crystal, symmetry, system, measured, functional, remark, result
trigonal Ge7KNa, P3m1, -, -, LDA, doubtful: it includes the strain energy of another functional's geometry, formation energy 0.06 eV/atom
Sr3LaSi8, C222, -, -, PBEsol, doubtful: it includes the strain energy of another functional's geometry, formation energy -0.56 eV/atom
orthorhombic AsBr2ClSb2, Pmn21, "two-dimensional structure, N = 2 layers", -, MS2, "doubtful: the cells may differ in a second way, such as a distortion that only some of them made, so their differences needn't come from the stated change", ionization energy 5.58 eV
hexagonal tantalum diboride, -, "point defect P_B, 12.5% P doping, +0.75% biaxial strain in the (0001) plane", -, PBE, -, lattice constant a 3.121 Å; lattice constant c 3.471 Å; mean distance from the doped site to its 3 nearest neighbours 1.907 Å; change in volume per atom 5.023 %
rhombohedral nickel oxide (NiO), R-3m, "point defect Cd_Ni, 1 out of 14", -, PBEsol, -, substitution energy 0.12 eV
ZB indium phosphide(110) surface, -, 12.6-Å-thick slab, "bulk InP (zincblende, F-43m): band gap = 1.34 eV (300 K, direct)", HSE06@PBE, -, calculated smallest direct gap 1.585 eV
TiGeO4, I41/a, "(001) surface, 10.2 Å film", -, LDA+U, -, electron affinity 4.74 eV
rhombohedral InSbSeTe2, R3m, -, -, PET-OMAD-S+D3(BJ) (machine-learned potential), -, formation energy -0.21 eV/atom
cubic Ag2Na, Fd-3m, "point defect V_Na^0, supercell size: 24 atoms, chemical potential limit: Ag-rich", -, MACE-MPA-0 (machine-learned potential), -, formation energy 0.75 eV
alpha-PbO2-type tin dioxide(001) surface, Pbcn, 10.5-Å-thick slab, SnO2 (P42/mnm): electron affinity = 4.8 eV, PBEsol, -, electron affinity 6.74 eV
GaAlAs2, R3m, "(11-20) surface, 6.0 Å film", -, PBEsol, -, surface energy 0.79 J/m2
A-type yttrium oxide(0001) surface, -, 17.7-Å-thick slab, Y2O3 (Ia-3): electron affinity = 1.84 eV, LDA, -, electron affinity 2.38 eV
tetragonal Al4CuRh(100) surface, I422, 12.0-Å-thick slab, -, revPBE, -, density of states within about 0.2 eV of the Fermi level 0.432 states/eV per atom
hexagonal Bi3La5, P63/mcm, "point defect Sn_Bi, Sn doping level: 16.7%", -, PBEsol, -, lattice constant a 9.575 Å; lattice constant c 6.621 Å; mean distance from the doped site to its 11 nearest neighbours 3.495 Å; change in volume per atom -0.157 %
monoclinic ordered Ge0.5Si4.5C, Pm, "point defect Ga_Si (site 3 of 9), 1 out of 18", -, PBEsol, -, density of states within about 0.4 eV of the Fermi level 0.103 states/eV per atom
tetragonal AsNiRh(100) surface, P4/nmm, 7.1-Å-thick slab, -, r2SCAN, doubtful: it includes the strain energy of another functional's geometry, surface energy 1.65 J/m2